DFT results

Q: What does optB88-vdW//rev-vdW-DF2 give for SiCl adsorbed on Rh(211) (remark: the same calculation in rev-vdW-DF2 missed its lab check)?
A: The formation energy w.r.t. SiH₄(g) + HCl(g) + H₂(g) is -3.52 eV.

Task: estimate the PBEsol result for Cl substituting for Ti at the coincidence interface of C54 TiSi2(001) with Ru(0001) (one solute per 0.79 nm² of interface, 1:3 commensurate surface cells, twist angle 29.9°, in-plane strains of 2% and 1.4% in Ru, axes chosen so that a < b < c) (remark: the same calculation in r2SCAN missed its lab check; an idealized interface, with no sites tried inside the Ru; the conductor would break within itself first).
Answer: change in ideal work of separation per segregant atom, Rice-Wang thermodynamic model, segregant on the Ru fracture surface (negative if embrittling) -4.97 eV

Task: estimate the HSE06 result for a Si atom (bonded to 1 H at 1.50 Å, 2 O at 1.64 Å and 1 Si at 2.28 Å; bonded to the added H; 0.4 Å into the amorphous SiO2 from the interface) at interstitial H (charge 0; spin moment 1 μB; 0.1 Å into the Si from the interface) in a stack of SiO₂/Si(001) (model 2) (remark: one small model of the interface).
Answer: IAO partial charge on Si in the ground state 1.17 e

Task: estimate the PBE0-D3(BJ)//ωB97X-D3(BJ) result for the gas-phase dissociative electron attachment e⁻ + CH2=CMeCOOMe → CH3C(CH2)CO2⁻ + CH3 (parent molecule: methyl methacrylate) (remark: not checked against measurements).
Answer: thermochemical threshold at 0 K 0.34 eV

Q: What does HSE06 on r2SCAN geometries give for slip by 1/2[11̄0] on the (110) plane in AlP (aluminum phosphide) (F4̄3m) (remark: not checked against measurements)?
A: The unstable stacking energy, atoms relaxed laterally as well as along the fault normal is 1715 mJ/m².

Task: estimate the optB88-vdW//r2SCAN+rVV10 result for the reaction [C2H6N]* + HfCl4 → Cl* + [C2H6N]HfCl3 at a full inhibitor layer of tris(dimethylamino)(methyl)silane (bound by SiMe(NMe2)3 → SiC5H15N2* + C2H6N*; 1.3 per nm²) on clean W(110) surface (1.48 nm² supercell) (remark: not checked against measurements).
Answer: E(adsorbed products) − E(separated reactants) -1.11 eV and net reaction energy with reactants and products at infinite separation -0.29 eV

Q: What does B2GP-PLYP-D3(BJ)//ωB97X-D3(BJ) give for electron-impact ion-pair formation from gas-phase GeFBr₃ giving GeBr₃⁺ and F⁻ (remark: not checked against measurements)?
A: The thermochemical threshold at 0 K is 9.63 eV.

Q: What does rev-vdW-DF2 on r2SCAN+rVV10 geometries give for Ga single atom on pristine InSe monolayer, free-standing (remark: not checked against measurements; may not be converged)?
A: The permeation barrier across the sheet, referenced to the landing site is 1.51 eV.

Task: estimate the r2SCAN+rVV10 result for zinc blende Al0.75Sc0.25N with Hf on 8.33% of the cation sites and C on 8.33% of the anion sites (stress-free, one quasi-random Al32Sc12Hf4C4N44 cell).
Answer: effective coordination number of Al 4.0, mean bond distance of Al to its bonded neighbours 1.924 Å, effective coordination number of Sc 4.0, mean bond distance of Sc to its bonded neighbours 2.076 Å, effective coordination number of Hf 4.0 and mean bond distance of Hf to its bonded neighbours 2.064 Å

Task: estimate the r2SCAN+rVV10 result for TiO₂ (rutile) ((101) film at +3% biaxial strain, space group P1, the ideal rutile cell's axes) (remark: not checked against measurements; undoped rutile TiO2 comes out much too soft).
Answer: average polar shift of Ti in the a direction 0.002 Å, site-averaged Ti polar displacement δb 0.001 Å, mean polar off-centring of titanium along the c axis 0.001 Å and P_ion (formal charges) 0.4 μC cm⁻²

Q: What does r2SCAN+rVV10 give for a neutral Al atom on Ga's site in clean GaN (101̄0) facet (1.32 nm² surface cell) (remark: this method missed its lab check)?
A: The ΔE_seg from layer 6 to the surface layer, negative when the atom prefers the surface layer is 0.34 eV, the ΔE_seg(L6→L2), negative for favourable segregation is -0.10 eV, the segregation energy from the sixth atomic layer to the third atomic layer, negative if favourable is 0.05 eV and the segregation energy from the sixth to the fourth atomic layer, negative if favourable is 0.00 eV.

Task: estimate the rev-vdW-DF2//r2SCAN+rVV10 result for α-cristobalite SiO₂(101) (4.9 single silanols per nm²) with adsorbed H₂O (intact molecule, surface coverage 0.61 nm^-2) (remark: the same calculation in r2SCAN+rVV10 missed its lab check).
Answer: adsorption energy, negative when adsorption is favourable -0.69 eV